crystal & symmetry & system & method & remark & result \\
\hline
Ta6Al7 & R-3m & -2% uniaxial strain along [11-20] & PET-OMat-S (machine-learned potential) & - & energy relative to the unstrained cell 5.078 meV/atom; uniaxial stress, positive in tension -5.109 GPa \\
HfTa & Pm-3m, no. 221 & biaxial ε_∥ = -0.75%, (001) plane & PET-OMAD-S (machine-learned potential) & - & energy relative to the unstrained cell -0.206 meV/atom; mean in-plane stress, positive in tension 0.209 GPa \\
Fe2CoMn3 & P2/m, no. 10 & biaxial ε_∥ = -1.5%, (010) plane & MEAM (force field) & - & energy relative to the unstrained cell 4.250 meV/atom; mean in-plane stress, positive in tension -3.872 GPa \\
Cu2HgSiO4 & Pmn2_1, no. 31 & -1.5% [010] uniaxial strain & DFT-PBEsol & - & energy relative to the unstrained cell 0.772 meV/atom; uniaxial stress, positive in tension -1.040 GPa \\
MgCdSn4O6 & Pm, no. 6 & biaxial ε_∥ = +1%, (001) plane & rev-vdW-DF2 & - & energy relative to the unstrained cell 0.314 meV/atom; mean in-plane stress, positive in tension 0.410 GPa \\
tantalum diarsenide & C2/m, no. 12 & [010]–[001] shear strain: +2.25% & WC & - & energy relative to the unstrained cell 2.991 meV/atom; shear stress 2.394 GPa \\
B1 titanium carbide & - & +1% [110] uniaxial strain & GFN1-xTB (tight binding) & - & energy relative to the unstrained cell 1.119 meV/atom; uniaxial stress, positive in tension 3.472 GPa \\
2H-cuprous chromite & - & biaxial ε_∥ = -0.75%, (0001) plane & rigid-ion Morse (force field) & - & energy relative to the unstrained cell 1.228 meV/atom; mean in-plane stress, positive in tension -2.369 GPa \\
calcium scandate & Pnma, no. 62 & +4.5% axial strain along [010] at fixed cross-section & DFT-PBEsol & doubtful: two programs disagree under PBEsol & energy relative to the unstrained cell 22.64 meV/atom \\
diiron silicide & P-3m1, no. 164 & +1.6% [0001] uniaxial strain & DFT (LDA) & - & energy relative to the unstrained cell 3.295 meV/atom; uniaxial stress, positive in tension 6.205 GPa \\
Pt5Cu & P-62m, no. 189 & [0001]–[1-100] shear strain: +5.4% & MEAM (force field) & - & energy relative to the unstrained cell 7.208 meV/atom; shear stress 2.908 GPa \\
Cd2Hg4Se3S3 & P1, no. 1 & biaxial ε_∥ = +1%, (010) plane & DFT-PBEsol & - & energy relative to the unstrained cell 1.171 meV/atom; mean in-plane stress, positive in tension 0.769 GPa \\
YGaSnSi & P4/mmm, no. 123 & biaxial ε_∥ = +1%, (110) plane & DFT-HSE06 & - & energy relative to the unstrained cell 2.182 meV/atom; mean in-plane stress, positive in tension 1.632 GPa \\
Ga5Al2Sb7 & I-4m2, no. 119 & +1.2% [001] uniaxial strain & PET-MAD-S 1.6+D3(BJ) (machine-learned potential) & - & energy relative to the unstrained cell 0.609 meV/atom; uniaxial stress, positive in tension 0.591 GPa \\
MgZn4STe4 & I-4m2 & +3% uniaxial strain along [110] & SevenNet-0 (machine-learned potential) & - & energy relative to the unstrained cell 2.324 meV/atom; uniaxial stress, positive in tension 0.905 GPa \\
CaSb & P63/mmc & +4.5% biaxial strain in the (0001) plane, other dimensions held & TPSSh & doubtful & energy relative to the unstrained cell 32.51 meV/atom \\